{"formula": "TlSbSeTe", "sg": "R3m", "xc": "PET-OMAD-S (machine-learned potential)", "lowest optical phonon at the zone centre (negative if imaginary) [cm⁻¹]": 49.65}
{"formula": "MgCo2Cd", "sg": "P4/mmm", "xc": "mBEEF", "remark": "not the ground state; doubtful", "volume [Å³/atom]": 15}
{"formula": "Cd2Hg4S3Se3", "sg": "P3m1", "case": "+3.6% biaxial strain in the (0001) plane", "xc": "HSE06 hybrid DFT", "computed band gap [eV]": 0.4}
{"formula": "LaPdPb2", "sg": "Cmcm", "xc": "r2SCAN meta-GGA", "density [g/cm³]": 9.975, "mean distance to the nearest neighbour [Å]": 2.890, "lattice constant a [Å]": 4.592, "lattice constant b [Å]": 19.75, "lattice constant c [Å]": 4.844, "mean distance from the Pb site to its first shell of neighbours [Å]": 2.805}
{"formula": "Na3Ag3Zn2NiO6", "sg": "P31m", "xc": "vdW-DF2", "computed band gap [eV]": 0.0}
{"formula": "Fe3CoMnNi", "sg": "P4mm", "case": "-1.6% biaxial strain in the (001) plane", "xc": "MEAM (force field)", "energy relative to the unstrained cell [meV/atom]": 2.139, "mean in-plane stress, positive in tension [GPa]": -1.714}
{"formula": "Ni3Ag2In", "sg": "C2", "xc": "DFT (PBEsol)", "density of states within about 0.2 eV of the Fermi level [states/eV per atom]": 0.772}
{"formula": "D1a WNi4", "case": "-1.5% biaxial strain in the (110) plane", "xc": "DFT (PBEsol)", "density of states within about 0.2 eV of the Fermi level [states/eV per atom]": 0.883, "energy relative to the unstrained cell [meV/atom]": 6.556, "mean in-plane stress, positive in tension [GPa]": -6.259}
{"formula": "LuF3", "sg": "Pm-3m", "xc": "DFT (PBEsol)", "volume [Å³/atom]": 19}
{"formula": "LaAu", "sg": "R-3m", "xc": "HSE06 hybrid DFT", "density of states within about 0.2 eV of the Fermi level [states/eV per atom]": 0.820, "mean Fermi velocity [10⁵ m/s]": 5.098}
{"formula": "TbCuAs2", "sg": "P4/nmm", "case": "+1.5% biaxial strain in the (001) plane, other dimensions held", "xc": "DFT (PBEsol)", "mean distance to the nearest neighbour [Å]": 2.677, "shortest distance from Tb to its first shell of neighbours [Å]": 2.948, "longest distance from Tb to its first shell of neighbours [Å]": 3.170}
{"formula": "ordered AlAs0.75Sb0.25", "sg": "R3m", "case": "-1% uniaxial strain along [0001]", "xc": "HSEsol", "electron effective mass [m_e]": 0.31}